DFT results

Crystal	System	Theory	Remark	Segregation energy from the same defect in bulk CuAl2 (negative if bound) [eV]
diffusion of the Al vacancy along the (112)[1-10] symmetric tilt grain boundary in θ-CuAl2	-	PBEsol	not checked against measurements	-1.42
diffusion of the Al self-interstitial along the metastable form of the coincidence interface of Al-terminated θ-CuAl2(001) with Ta-terminated WC-type TaN(0001)	matched at 3:15 surface cells, rotated by 15°, TaN strained by 0.1% and -3.7%	r2SCAN	this method missed its lab check; an idealized interface; the defect's lowest form includes an antisite, and might come apart; the clean interface may be only metastable	-1.78
diffusion of the Al vacancy along the coincidence interface of Al-terminated θ-CuAl2(001) with TiN(001)	matched at 1:4 surface cells, rotated by 0°, TiN strained by 0.3% and 0.3%	PBEsol	the same calculation in r2SCAN missed its lab check; an idealized interface	-0.26
diffusion of the Cu self-interstitial along the coincidence interface of Al-terminated θ-CuAl2(001) with two sheets of graphene	matched at 3:20 surface cells, rotated by 15°, graphene strained by 3.5% and -0.4%	rev-vdW-DF2	the same calculation in r2SCAN missed its lab check; an idealized interface	-0.46
diffusion of the Cu vacancy along the coincidence interface of Al-terminated θ-CuAl2(001) with O-terminated α-quartz SiO2(0001)	matched at 3:5 surface cells, rotated by 15°, SiO2 strained by 3.5% and -0.4%	PBEsol	the same calculation in r2SCAN missed its lab check; an idealized interface	-0.68